A dilute In dopant in cubic Mo [No. 229] was studied in DFT (r2SCAN), where its solution energy of In on the Mo site equals 0.89 eV, its E_sol(In_Mo) at the solubility limit equals 0.97 eV and its In_Mo defect relaxation volume ΔV_rel equals 3.8 Å3.